DFT results

At the B2GP-PLYP-D3(BJ)//ωB97X-D3(BJ) level, the gas-phase electron–MoOCl₄ collision process yielding the MoOCl₃⁺ fragment ion, a neutral Cl atom and 2 free electrons (remark: not checked against measurements) shows an E_th (thermochemical, 0 K) of 10.62 eV.
According to r2SCAN+rVV10//rev-vdW-DF2, scission of chemisorbed CH₂N into adsorbed CH₂ and adsorbed N on CsCl-type RuSi(110) with Ru/Si termination (remark: the same calculation in rev-vdW-DF2 missed its lab check) has a forward activation barrier from the adsorbed reactant of 2.23 eV.